DFT results

## Ga₃Se₄ in P4̄3m, neutral interstitial C (Cᵢ), simulation box of 28 atoms
PBEsol results
greatest distance moved by any host atom: 1.278 angstrom

## CrAuF₆ in R3̄, neutral F interstitial (Fᵢ), simulation box of 32 atoms
r2SCAN results
greatest distance moved by any host atom: 1.075 angstrom

## MgLa₂Au₃Ga₄ in P4̄m2, neutral Mg interstitial (Mgᵢ), simulation box of 30 atoms
r2SCAN results
greatest distance moved by any host atom: 0.666 angstrom

## Cu₂HgSiSe₄ in I4̄2m, neutral Hg interstitial (Hgᵢ), simulation box of 32 atoms
r2SCAN results
greatest distance moved by any host atom: 1.695 angstrom

## Cs₂AgAs in Cmcm, neutral interstitial Cu (Cuᵢ), simulation box of 32 atoms
r2SCAN results
greatest distance moved by any host atom: 0.365 angstrom

## ordered In₀.₂₅Al₀.₇₅Sb in I4̄2m, neutral interstitial Li (Liᵢ), simulation box of 32 atoms
r2SCAN results
greatest distance moved by any host atom: 0.059 angstrom

## La₅Ir₂Sn in Fmmm, neutral Sn interstitial (Snᵢ), simulation box of 32 atoms
r2SCAN results
greatest distance moved by any host atom: 2.531 angstrom

## ordered In₀.₂₅Ga₀.₇₅As in Pm, neutral In interstitial (Inᵢ), simulation box of 32 atoms
r2SCAN results
remark: doubtful: a label or description may not fit the structure that was computed
greatest distance moved by any host atom: 2.511 angstrom

## VNbMo₂O₁₀ in P4mm, neutral O interstitial (Oᵢ), simulation box of 28 atoms
r2SCAN results
greatest distance moved by any host atom: 1.140 angstrom

## CsAgC2 in P42/mmc, neutral H interstitial, 32-atom cell
HSE06 results
greatest distance moved by any host atom: 0.549 angstrom

## LaCu₄P₃ in P4/mmm, neutral interstitial O (Oᵢ), simulation box of 32 atoms
r2SCAN results
greatest distance moved by any host atom: 0.575 angstrom

## MnVP₂O₈F₂ in P1̄, neutral O vacancy (Vac_{O}) (site 2 of 4), simulation box of 28 atoms
HSE06 results
greatest distance moved by any host atom: 1.369 angstrom

## Hf₁₂ZrAl₃ in P4/mmm, neutral interstitial C (Cᵢ), simulation box of 32 atoms
r2SCAN results
greatest distance moved by any host atom: 0.109 angstrom

## Ge4SSe3 in Pm, neutral Se interstitial, 32-atom cell
r²SCAN+rVV10 results
greatest distance moved by any host atom: 0.930 angstrom

## Au7Ag2 in P-31m, neutral Ar interstitial, 27-atom cell
r2SCAN results
greatest distance moved by any host atom: 0.503 angstrom

## RbNa2Cu3P2 in R-3m, neutral P interstitial, 32-atom cell
r2SCAN results
greatest distance moved by any host atom: 1.104 angstrom